{"compound": "AlBN2", "space_group": "P-6m2, hexagonal", "method": "MACE-MPA-0 (machine-learned potential)", "remark": "doubtful: it includes the strain energy of another functional's geometry", "ΔH_f [eV/atom]": -0.43}
{"compound": "intermetallic Ga2Mg5Bi", "space_group": "I4/mmm, tetragonal", "system": "-0.8% biaxial strain in the (001) plane", "method": "DFT-HSE06", "calculated E_gap [eV]": 0.00}
{"compound": "intermetallic Fe5CoMn6", "space_group": "Immm, orthorhombic", "method": "PET-OMat-S (machine-learned potential)", "VRH shear modulus G [GPa]": 101.7, "Young's modulus (Voigt–Reuss–Hill average) [GPa]": 247.1, "Poisson's ratio (Hill)": 0.214, "longitudinal sound velocity v_l (polycrystalline) [km/s]": 5.779, "transverse sound velocity v_t of the polycrystalline aggregate [km/s]": 3.484, "Debye temperature from elastic constants [K]": 515.3}
{"compound": "WO3 (tungsten oxide)", "space_group": "P-42_1m, tetragonal", "system": "+1.5% shear strain between [110] and [001]", "method": "mBJ", "electron band mass [m₀]": 0.47, "experiment": "unstrained WO3 (P21/c): electron mass 0.9 m_e (298 K, approximate value)"}